Calculated properties

Within hybrid DFT (HSE06), a two-dimensional structure of S4Se2Sn3 is found to have an ionisation energy of 6.8 eV.
Within DFT (LDA), a sheet of Hf2ZrTiSe8 (P2/m) (1 layer) is found to have an ionisation energy of 5.6 eV.
The (010) surface of monoclinic ClCsHORb (No. 8) (film thickness 12.9 Å) was studied in N12, where its ionisation energy equals 3.4 eV.
The (010) surface of LiSnBr3 (P21/m) (8.6 Å film) was studied in HISS, where its ionisation energy equals 7.0 eV.
Within DFT (r2SCAN), the (11-20) surface of rhombohedral SeZn (No. 160) (film thickness 4.0 Å) is found to have an ionisation energy of 6.1 eV. As measured, SeZn (F-43m) has an ionisation energy of 6.7 eV (approximate).
Within HISS+SOC, a thin film exposing the (111) face of ordered Mg2Si0.25Sn0.75 (slab thickness of about 12 Å) is found to have an ionisation energy of 3.5 eV.
Within DFT (PBEsol), a two-dimensional structure of Br2S2Zr is found to have an ionisation energy of 6.1 eV.
The (100) surface of triclinic BaI4 (No. 2) (film thickness 11.5 Å) was studied in DFT (PBEsol), where its ionisation energy equals 5.9 eV.